{"compound": "Nb2Se(100) surface", "space_group": "No. 12", "system": "6.9 Å slab", "method": "DFT-HSE06", "E_vac − EF [eV]": 3.8}
{"compound": "Pb3SSe2(010) surface", "space_group": "No. 15", "system": "6.4 Å slab", "method": "DFT-PBEsol", "E_vac − EF [eV]": 4.3}
{"compound": "Ba2Mg6Sn3(10-10) surface", "space_group": "No. 189", "system": "22.7 Å slab", "method": "HISS", "E_vac − EF [eV]": 3.1}
{"compound": "Au2Mg2Y(100) surface", "space_group": "No. 139", "system": "6.1 Å slab", "method": "TM", "E_vac − EF [eV]": 3.7}